According to ωB97M-V/SMD//B3LYP-D4, the aqueous cleavage of the Mo-O bond of MoO2(OH)-OMoO2OH (a cluster model of MoO3) by water (3 further explicit waters, in pure water, hydrolysis) (remark: this method missed its lab check; the metal has fewer neighbors than in many solids, so may react far more easily than its film; the metal may hold too few waters; ωB97M-V's barriers on metals are below measured ones; forms with a further bridge, which can be much lower, were left out) has a contribution of the gas-phase electronic energy to Δ‡G at T = 25 °C of -14.2 kJ mol⁻¹, a continuum solvation contribution to the Gibbs energy of activation at 25 °C of 57.9 kJ mol⁻¹, a vibrational zero-point term in the activation Gibbs energy at T = 25 °C of -9.2 kJ mol⁻¹, a thermal enthalpy term in the activation free energy at 25 °C of -2.9 kJ mol⁻¹ and an entropy term (-TΔS) of the free energy barrier at 25 °C of 3.7 kJ mol⁻¹. At the ωB97M-V/SMD//B3LYP-D4 level, the aqueous cleavage of the Si-H bond of Si(SiH3)3-H (a cluster model of silicon) by HF (2 further explicit waters, etchant at 1 mol/L, associative path) (remark: this method missed its lab check) shows a contribution of the gas-phase electronic energy to Δ‡G at T = 25 °C of 113.4 kJ mol⁻¹, a continuum solvation contribution to the Gibbs energy of activation at 25 °C of -18.6 kJ mol⁻¹, a vibrational zero-point term in the activation Gibbs energy at T = 25 °C of -8.5 kJ mol⁻¹, a thermal enthalpy term in the activation free energy at 25 °C of 1.3 kJ mol⁻¹ and an entropy term (-TΔS) of the free energy barrier at 25 °C of 46.5 kJ mol⁻¹. At the ωB97M-V/SMD//B3LYP-D4 level, the aqueous cleavage of the Zn-O bond of Zn(OH)(H2O)2-OZn(OH)(H2O)2 (a cluster model of an oxide of In, Ga, Zn or Sn, such as IGZO or ITO) by acid hydrolysis with H3O⁺ (3 further explicit waters, etchant at 1 mol/L, hydrolysis) (remark: this method missed its lab check; the metal has fewer neighbors than in many solids, so may react far more easily than its film; the metal may hold too few waters; ωB97M-V's barriers on metals are below measured ones; forms with a further bridge, which can be much lower, were left out) shows a contribution of the gas-phase electronic energy to Δ‡G at T = 25 °C of 23.8 kJ mol⁻¹, a continuum solvation contribution to the Gibbs energy of activation at 25 °C of 13.4 kJ mol⁻¹ and a vibrational zero-point term in the activation Gibbs energy at T = 25 °C of -3.1 kJ mol⁻¹. At the ωB97M-V/SMD//B3LYP-D4 level, oxidation of the Ge-H bond of GeH2(SiH3)-H (SiGe cluster model) by H2O2(aq) with NH3(aq) (one-step oxidation mechanism, with 3 additional explicit waters, etchant as a preformed complex at 1 M) (remark: this method missed its lab check; B3LYP-D4 and ωB97M-V disagree, so the saddle may be misplaced; probably too high, as this functional overestimates saddles with a long O-O bond; ωB97M-V's barriers for Ge and SiGe are far above those from measured etch rates) shows a contribution of the gas-phase electronic energy to Δ‡G at T = 25 °C of 130.8 kJ mol⁻¹, a continuum solvation contribution to the Gibbs energy of activation at 25 °C of -15.7 kJ mol⁻¹, a vibrational zero-point term in the activation Gibbs energy at T = 25 °C of -3.9 kJ mol⁻¹, a thermal enthalpy term in the activation free energy at 25 °C of 1.4 kJ mol⁻¹ and an entropy term (-TΔS) of the free energy barrier at 25 °C of 47.3 kJ mol⁻¹.